r²SCAN gives an O atom (bonded to 3 Ga; 3.09 Å from the defect) at an O vacancy (charge +2; the missing O was bonded to 2 In and 1 Zn; nearest metals In at 2.2 Å, Zn at 2.5 Å, Ga at 2.9 Å, In at 3.4 Å and Zn at 3.5 Å) in amorphous InGaZnO4 (cooled at 3 K/ps) (remark: not checked against measurements; a learned potential made the glass; without the cell's charged background, about 0.2 eV higher per unit of positive charge; with the core hole its sign may differ) a ΔEB(O 1s, initial state) with respect to the pristine-film O average of 1.18 eV and an initial-state ΔBE(O 1s) vs. the same atom without the defect of 0.19 eV.